Computed values

We ran r²SCAN on La3IrGa3 in C2/m and found that its formation energy is -0.7 eV/atom.